Computed values

tetragonal FeRh2Co [I-4m2], (100) surface, 7.3 Å film by DFT-r2SCAN (remark: doubtful: it includes the strain energy of another functional's geometry) → E_surf 2.26 J/m^2